Calculated properties

β-phase Si$_{3}$N$_{4}$(0001) functionalized with 6.0 OH nm⁻² and 6.0 NH nm⁻², one impact of a neutral 25 eV Ar atom, incident along the normal, aimed at a point 0.1 Å from the highest Si atom, on a line that passes 0.96 Å from O 1.2 Å above the top and 1.84 Å from H 1.1 Å above the top, slab at 0 K, at the moment of the greatest force on the projectile
functional: r2SCAN meta-GGA
remark: not checked against measurements; one trajectory, not a mean
potential energy V (zero for the slab at rest with the projectile far away): 6.16 eV

bare monoclinic HfO2(-111), one impact of a neutral 25 eV N atom, incident along the normal, on a line that passes 0.80 Å from O 1.2 Å below the top and 1.59 Å from Hf 1.2 Å below the top, slab at 0 K, at the moment of the greatest force on the projectile
functional: RPBE on r2SCAN geometries
remark: not checked against measurements; one trajectory, not a mean
potential energy V (zero for the slab at rest with the projectile far away): 9.59 eV

bare Ru(0001) surface, one impact of a neutral 35 eV Ar atom, incident along the normal, aimed at a point 0.1 Å from the highest Ru atom, on a line that passes 0.10 Å from Ru at the top and 1.48 Å from Ru 2.0 Å below the top, slab at 0 K, at the moment of the greatest force on the projectile
functional: RPBE on r2SCAN geometries
remark: not checked against measurements; one trajectory, not a mean
potential energy V (zero for the slab at rest with the projectile far away): 26.68 eV

bare amorphous InGaZnO$_{4}$, one impact of a neutral 5 eV F atom, incident along the normal, aimed at a point 0.1 Å from the highest In atom, on a line that passes 1.69 Å from O at the top and 0.10 Å from In 1.2 Å below the top, slab at 0 K, at the moment of the greatest force on the projectile
functional: RPBE on r2SCAN geometries
remark: not checked against measurements; one trajectory, not a mean; a learned potential made the glass
potential energy V (zero for the slab at rest with the projectile far away): 4.05 eV

Si(100)-(2×1):Cl with one Cl per dimer Si atom, one impact of a neutral 5 eV F atom, incident along the normal, on a line that passes 1.91 Å from Si 1.2 Å below the top and 0.14 Å from Si 2.5 Å below the top, slab at 0 K, at the moment of the greatest force on the projectile
functional: RPBE on r2SCAN geometries
remark: not checked against measurements; one trajectory, not a mean
potential energy V (zero for the slab at rest with the projectile far away): 2.63 eV

rearranged form of amorphous SiO2 with F, one impact of a neutral 50 eV Ar atom, incident at 30° from the normal, on a line that passes 1.22 Å from F at the top and 0.88 Å from O 3.1 Å below the top, slab at 0 K, at the moment of the greatest force on the projectile
functional: RPBE on r2SCAN geometries
remark: not checked against measurements; one trajectory, not a mean; a learned potential made the glass
potential energy V (zero for the slab at rest with the projectile far away): 22.31 eV

bare amorphous Al$_{2}$O$_{3}$, one impact of a neutral 50 eV Ar atom, incident along the normal, on a line that passes 0.83 Å from O 1.5 Å below the top and 1.21 Å from Al 1.9 Å below the top, slab at 0 K, at the moment of the greatest force on the projectile
functional: RPBE on r2SCAN geometries
remark: not checked against measurements; one trajectory, not a mean; a learned potential made the glass
potential energy V (zero for the slab at rest with the projectile far away): 15.97 eV

bare Mo(110), one impact of a neutral 25 eV Ne atom, incident along the normal, aimed at a point 0.1 Å from the highest Mo atom, on a line that passes 0.10 Å from Mo at the top and 1.47 Å from Mo 2.1 Å below the top, slab at 0 K, at the moment of the greatest force on the projectile
functional: r2SCAN+rVV10 on r2SCAN geometries
remark: not checked against measurements; one trajectory, not a mean
potential energy V (zero for the slab at rest with the projectile far away): 20.90 eV